First-principles data

At the r2SCAN+rVV10 shifted to the HSE06 gap level, Cs2SeCl2F4 (space group I4/mmm) shows a refractive index n (λ → ∞) of 1.87, a high-frequency dielectric constant of 3.50, a refractive index at 589 nm of 1.97, a long-wavelength birefringence of 0.458, a refractive-index anisotropy at 589 nm of 0.649 and a lowest photon energy with direct absorption coefficient α_dir ≥ 1 μm⁻¹ of 3.48 eV.
According to r2SCAN+rVV10 shifted to the HSE06 gap, RbLiPbO2 (space group No. 12) has a refractive index n (λ → ∞) of 1.96, a high-frequency dielectric constant of 3.83, a refractive index at 589 nm of 2.04, a long-wavelength birefringence of 0.121, a refractive-index anisotropy at 589 nm of 0.139 and an Abbe coefficient of 15.
According to r2SCAN shifted to the HSE06 gap, LiLa3SiS7 (space group No. 173) has a refractive index n (λ → ∞) of 2.46, a high-frequency dielectric constant of 6.05, a refractive index at 589 nm of 2.60, a long-wavelength birefringence of 0.011, a refractive-index anisotropy at 589 nm of 0.015 and an Abbe coefficient of 14.
According to r2SCAN shifted to the HSE06 gap, RbYSi2O6 (space group No. 15) has a refractive index n (λ → ∞) of 1.67, a high-frequency dielectric constant of 2.80, a refractive index at 589 nm of 1.69, a long-wavelength birefringence of 0.039, a refractive-index anisotropy at 589 nm of 0.041 and an Abbe coefficient of 67.
According to r2SCAN shifted to the HSE06 gap, Ge7Si9 (space group No. 6) has a refractive index n (λ → ∞) of 3.50, a high-frequency dielectric constant of 12.2, a refractive index at 589 nm of 4.10, a long-wavelength birefringence of 0.012, a refractive-index anisotropy at 589 nm of 0.030 and a lowest photon energy with direct absorption coefficient α_dir ≥ 1 μm⁻¹ of 2.34 eV.
At the r2SCAN+U+rVV10 shifted to the HSE06 gap level, CsCaTiCl6 (space group No. 5) shows a refractive index n (λ → ∞) of 1.65, a high-frequency dielectric constant of 2.71, a refractive index at 589 nm of 1.67, a long-wavelength birefringence of 0.018, a refractive-index anisotropy at 589 nm of 0.022 and an Abbe coefficient of 30.
At the r2SCAN shifted to the HSE06 gap level, Hf2CoRhAs2 (space group No. 6) shows a refractive index n (λ → ∞) of 3.90, a high-frequency dielectric constant of 15.2, a refractive index at 589 nm of 4.70, a long-wavelength birefringence of 0.018, a refractive-index anisotropy at 589 nm of 0.077 and a lowest photon energy with direct absorption coefficient α_dir ≥ 1 μm⁻¹ of 1.55 eV.
At the r2SCAN+rVV10 shifted to the HSE06 gap level, Rb3LiSe2 (space group No. 72) shows a refractive index n (λ → ∞) of 1.93, a high-frequency dielectric constant of 3.71, a refractive index at 589 nm of 2.04, a long-wavelength birefringence of 0.056, a refractive-index anisotropy at 589 nm of 0.085 and an Abbe coefficient of 9.1.
At the r2SCAN+U shifted to the HSE06 gap level, TlSrCeCl6 (space group P-31c) shows a refractive index n (λ → ∞) of 1.61, a high-frequency dielectric constant of 2.60, a refractive index at 589 nm of 1.63, a long-wavelength birefringence of 0.024, a refractive-index anisotropy at 589 nm of 0.025 and an Abbe coefficient of 53.
At the r2SCAN+U shifted to the HSE06 gap level, Li2LaCeF8 (space group No. 82) shows a refractive index n (λ → ∞) of 1.48, a high-frequency dielectric constant of 2.19, a refractive index at 589 nm of 1.49, a long-wavelength birefringence of 0.021, a refractive-index anisotropy at 589 nm of 0.022 and an Abbe coefficient of 110.
At the r2SCAN shifted to the HSE06 gap level, Na3LiAg4F8 (space group No. 12) shows a refractive index n (λ → ∞) of 1.64, a high-frequency dielectric constant of 2.69, a refractive index at 589 nm of 1.66, a long-wavelength birefringence of 0.029, a refractive-index anisotropy at 589 nm of 0.029 and an Abbe coefficient of 35.
According to r2SCAN shifted to the HSE06 gap, BaGeTeO6 (space group P312) has a refractive index n (λ → ∞) of 1.79, a high-frequency dielectric constant of 3.20, a refractive index at 589 nm of 1.81, a long-wavelength birefringence of 0.023, a refractive-index anisotropy at 589 nm of 0.025 and an Abbe coefficient of 48.
At the r2SCAN+U shifted to the HSE06 gap level, NiMn(SeO4)2 (space group No. 164) shows a refractive index n (λ → ∞) of 1.82, a high-frequency dielectric constant of 3.32, a refractive index at 589 nm of 1.85, a long-wavelength birefringence of 0.015, a refractive-index anisotropy at 589 nm of 0.020 and an Abbe coefficient of 36.
At the r2SCAN+rVV10 shifted to the HSE06 gap level, Tl2TcI2Cl4 (space group C2/m) shows a refractive index n (λ → ∞) of 2.36, a high-frequency dielectric constant of 5.57, a refractive index at 589 nm of 2.68, a long-wavelength birefringence of 0.118, a refractive-index anisotropy at 589 nm of 0.283 and a lowest photon energy with direct absorption coefficient α_dir ≥ 1 μm⁻¹ of 2.29 eV.
At the r2SCAN+rVV10 shifted to the HSE06 gap level, BiInSeS2 (space group No. 11) shows a refractive index n (λ → ∞) of 3.09, a high-frequency dielectric constant of 9.52, a refractive index at 589 nm of 3.62, a long-wavelength birefringence of 0.240, a refractive-index anisotropy at 589 nm of 0.474 and a lowest photon energy with direct absorption coefficient α_dir ≥ 1 μm⁻¹ of 2.38 eV.
According to r2SCAN+rVV10 shifted to the HSE06 gap, C12H12ErNaO12 (space group No. 20) has a refractive index n (λ → ∞) of 1.68, a high-frequency dielectric constant of 2.83, a refractive index at 589 nm of 1.72, a long-wavelength birefringence of 0.205, a refractive-index anisotropy at 589 nm of 0.243 and an Abbe coefficient of 26.